| Crystal | Space group | Case | Method | Remark | Result | lab value |
|---|---|---|---|---|---|---|
| TiCaO<sub>2</sub>Se | Pmm2 | - | SevenNet-0 (machine-learned potential) | doubtful: it relaxed to a cell whose proportions differ from the given one's by over 8% | min. optical phonon freq. at Γ (imag. as negative) -169.1 cm^-1 | - |
| ordered W<sub>0.5</sub>Mo<sub>0.5</sub>STe | P-6m2 | under uniaxial strain of -1% in the [0001] direction | PBE+D3(BJ) | - | cell length a 3.318 Å; c lattice constant 12.74 Å; density 8.191 g/cm3; mean distance to the closest neighbouring atom 2.570 Å; shortest W–neighbor distance in the first coordination shell 2.701 Å; largest W–ligand distance in the first coordination shell 2.701 Å | - |
| Bi<sub>2</sub>O<sub>3</sub> | Fdd2 | (010) in-plane biaxial strain of -1% | PBEsol | - | strain energy per atom 1.098 meV atom⁻¹; direction-averaged in-plane stress σ<sub>ip</sub> (positive for tension) -0.973 GPa | - |
| PbInLi<sub>2</sub> | Fm-3m | - | PBE | - | V/N 21.1 A^3/atom | - |
| SnCdLi | P6<sub>3</sub>/mmc | - | PET-OMAD-S (machine-learned potential) | without LO-TO splitting | highest-frequency Γ mode without LO–TO splitting 322 cm^-1 | - |
| Hg₂AsBr | P3m1 | - | optB88-vdW | - | V/N 33.7 A^3/atom | - |
| Bi<sub>2</sub>AlSc | R-3m | - | PET-OMAD-S (machine-learned potential) | - | min. optical phonon freq. at Γ (imag. as negative) 73.90 cm^-1 | - |
| SnSi<sub>2</sub>C<sub>3</sub> | P3m1 | - | vdW-DF-C09 | doubtful: it includes the strain energy of another functional's geometry | ΔH<sub>f</sub> 0.25 eV per atom | - |
| BiCuF<sub>4</sub> | Cmmm | P = 8 GPa | PBE | - | calculated bandgap energy 0.00 eV | - |
| cubic PbTiO3 | Pm-3m | - | LDA | without LO-TO splitting | highest-frequency Γ mode without LO–TO splitting 519 cm^-1 | PbTiO3 (tetragonal, P4mm): highest zone-centre phonon = 794 cm⁻¹ (single crystal, A1(LO3) mode, Raman) |
| ordered Sc<sub>0.5</sub>In<sub>0.5</sub>N | Pmm2 | (001) in-plane biaxial strain of -1.5% | PBEsol | - | calculated E<sub>g</sub>^dir 1.259 eV | - |
| GaIn<sub>2</sub>As<sub>3</sub> | P3m1 | - | PET-OMat-S (machine-learned potential) | - | V/N 27.7 A^3/atom | - |